With r2SCAN+rVV10, we obtain for iodoethane adsorbed on clean TiN (100) facet (lateral cell area: 1.16 nm²) (remark: not checked against measurements) a molecular adsorption energy (negative if bound) of -0.71 eV. Calculations on (cyclopentadienyl)trimethoxohafnium adsorbed on a full inhibitor layer of aniline (bound by aniline + OH* → C6H6N* + H2O; 4.2 per nm²), less one molecule per cell, on amorphous HfO₂ surface with an OH density of 6.7 nm⁻² (lateral cell area: 1.19 nm²) with HSE06-D3(BJ)//r2SCAN+rVV10 (remark: not checked against measurements; it binds more strongly between the inhibitors; one patch of a glass that a learned potential made) yield a molecular adsorption energy (negative if bound) of -1.07 eV. With r2SCAN+rVV10, we obtain for (cyclopentadienyl)tris(dimethylamido)hafnium adsorbed on a full inhibitor layer of butyltrihydroxysilane (bound by Si(nBu)(OH)3 → SiC4H11O3* + ½ H2; 5.4 per nm²) on bare W(110) (1.48 nm² cell) (remark: not checked against measurements) a molecular adsorption energy (negative if bound) of -0.55 eV. With HSE06-D3(BJ)//r2SCAN+rVV10, we obtain for bis(1-dimethylamino-2-propoxo)copper adsorbed on methylated amorphous SiO2 (a model of SiOCH), with 2.8 Si-CH3 and 1.4 OH per nm² (1.45 nm² cell) (remark: not checked against measurements; one patch of a glass that a learned potential made; the slab may have a lower form) a molecular adsorption energy (negative if bound) of -1.53 eV.